{"formula": "single Fe atom adsorbed on Zn(0001)", "xc": "GGA-PBEsol", "remark": "the same calculation in r2SCAN+rVV10 missed its lab check on metal adatoms", "Eb of the adatom relative to the free atom (negative = bound) [eV]": -2.591}